1. Ga2AsP (space group P-4m2, #115), superlattice with a 3 + 3 repeat: PET-OMat-S+D3(BJ) (machine-learned potential) shear modulus (Hill average) 43.72 GPa, Young's modulus (Hill average) 109.4 GPa, Poisson's ratio (Hill average) 0.252, Vickers hardness (empirical estimate) 6.602 GPa, longitudinal speed of sound in a polycrystal 5.274 km/s, transverse speed of sound in a polycrystal 3.039 km/s
2. HfSeTe, isolated sheet, parallel-stacked bilayer, Te on top of Hf: vdW-DF2 binding energy of the two layers 0.218 J/m²
3. W3Mo (space group P2/m, #10): revPBE (remark: doubtful: it includes the strain energy of another functional's geometry) energy of formation 0.02 eV per atom
4. Bi2SeTe2, isolated sheet, parallel-stacked bilayer, Te on top of Se: rev-vdW-DF2 (remark: doubtful) electron affinity 5.42 eV